First-principles data

With r2SCAN+rVV10, we obtain for C2H7GdO8S (P-1) an electron mass within layers of 43 m_e, an electron density of states mass of 18 m_e, an effective density of conduction states at 300 K of 1.9e+21 per cm³, a distance to the next conduction band of its spin of 0.00 eV, a distance to the conduction bottom of the other spin of 0.68 eV and a hole mass of 24 m_e.

With r2SCAN+rVV10, we obtain for monoclinic vanadium(V) oxyfluoride (VOF$_{3}$) (P2$_{1}$/c) an electron mass within layers of 6.9 m_e, an electron density of states mass of 12 m_e, an effective density of conduction states at 300 K of 9.9e+20 per cm³, a distance to the next conduction band of 0.00 eV, a hole mass of 5.2 m_e and a hole mass within layers of 3.5 m_e.

Calculations on monoclinic Cd(XeF$_{2}$)(BF$_{4}$)$_{2}$ (P2$_{1}$/c) with r2SCAN+rVV10 yield an electron mass within layers of 2.0 m_e, an electron density of states mass of 4.2 m_e, an effective density of conduction states at 300 K of 2.1e+20 per cm³, a distance to the next conduction band of 0.10 eV, a hole mass of 14 m_e and a hole mass within layers of 9.1 m_e.

Calculations on monoclinic CaThBr$_{6}$ (C2/m) with r2SCAN+rVV10 yield an electron mass within layers of 29 m_e, an electron density of states mass of 16 m_e, an effective density of conduction states at 300 K of 1.6e+21 per cm³, a distance to the next conduction band of 0.00 eV, a hole mass of 2.9 m_e and a hole mass within layers of 2.4 m_e.

Calculations on GdSeI (Pmmn) with r2SCAN+rVV10 yield an electron mass within layers of 3.9 m_e, an electron density of states mass of 9.1 m_e, an effective density of conduction states at 300 K of 6.8e+20 per cm³, a distance to the next conduction band of its spin of 0.00 eV, a hole mass of 0.99 m_e and a hole mass within layers of 0.98 m_e.

Calculations on monoclinic ThTe$_{2}$I$_{2}$ (C2/m) with r2SCAN+rVV10 yield an electron mass within layers of 0.42 m_e, an electron density of states mass of 1.5 m_e, an effective density of conduction states at 300 K of 4.4e+19 per cm³, a distance to the next conduction band of 0.66 eV, a hole mass of 1.4 m_e and a hole mass within layers of 2.1 m_e.

Calculations on orthorhombic TbTeI (Pmmn) with r2SCAN+rVV10 yield an electron mass within layers of 0.63 m_e, an electron density of states mass of 1.5 m_e, an effective density of conduction states at 300 K of 4.6e+19 per cm³, a distance to the next conduction band of 0.00 eV, a hole mass of 0.54 m_e and a hole mass within layers of 0.36 m_e.

With r2SCAN+rVV10, we obtain for orthorhombic C$_{6}$H$_{12}$Cl$_{4}$Hg$_{2}$N$_{4}$ (Fddd) an electron mass within layers of 0.71 m_e, an electron density of states mass of 0.79 m_e, an effective density of conduction states at 300 K of 1.7e+19 per cm³, a distance to the next conduction band of 0.11 eV, a hole mass of 6.5 m_e and a hole mass within layers of 6.4 m_e.

With r2SCAN+rVV10, we obtain for NH4NaPO3F·H2O (Pc) an electron mass within layers of 0.52 m_e, an electron density of states mass of 0.52 m_e, an effective density of conduction states at 300 K of 9.4e+18 per cm³, a distance to the next conduction band of 1.73 eV, a hole mass of 24 m_e and a hole mass within layers of 21 m_e.

With r2SCAN+rVV10, we obtain for monoclinic CaMgCl$_{4}$ (P2/m) an electron mass within layers of 0.53 m_e, an electron density of states mass of 0.62 m_e, an effective density of conduction states at 300 K of 1.2e+19 per cm³, a distance to the next conduction band of 0.50 eV, a hole mass of 1.6 m_e and a hole mass within layers of 4.4 m_e.

Calculations on monoclinic HgPuBr$_{6}$ (C2/m) with r2SCAN+rVV10 yield an electron mass within layers of 4.0 m_e, an electron density of states mass of 5.7 m_e, an effective density of conduction states at 300 K of 3.4e+20 per cm³, a distance to the next conduction band of its spin of 0.13 eV, a distance to the conduction bottom of the other spin of 1.20 eV and a hole mass of 1.5 m_e.

With r2SCAN+rVV10, we obtain for monoclinic Rh$_{2}$SeSCl$_{2}$ (Cm) an electron mass within layers of 0.49 m_e, an electron density of states mass of 0.97 m_e, an effective density of conduction states at 300 K of 2.4e+19 per cm³, a distance to the next conduction band of 0.58 eV, a hole mass of 1.6 m_e and a hole mass within layers of 1.7 m_e.

With r2SCAN+rVV10, we obtain for orthorhombic Y$_{2}$MoTe$_{3}$O$_{12}$ (Pnma) an electron mass within layers of 1.5 m_e, an electron density of states mass of 3.5 m_e, an effective density of conduction states at 300 K of 1.7e+20 per cm³, a distance to the next conduction band of 0.00 eV, a hole mass of 3.3 m_e and a hole mass within layers of 2.4 m_e.

With r2SCAN+U+rVV10, we obtain for monoclinic CoMnO$_{4}$ (C2/m) an electron mass within layers of 0.92 m_e, an electron density of states mass of 0.91 m_e, an effective density of conduction states at 300 K of 2.2e+19 per cm³, a distance to the next conduction band of its spin of 0.78 eV, a distance to the conduction bottom of the other spin of 0.21 eV and a hole mass of 2.3 m_e.